HSE06 hybrid DFT run on triclinic Al7TiV7BO28 (space group P1, No. 1) finished: calculated least direct gap = 2.38 eV, density = 3.60 g/cm³, energy above competing phases = 68 meV/atom
r2SCAN meta-GGA run on tetragonal Ti5Ge4 (space group P41212, No. 92), interstitial O atom finished: binding energy of one added O atom = 2.93 eV, volume that one added O atom takes up = 8.6 Å³, change of the cell's net moment with one O atom added = 0.00 μB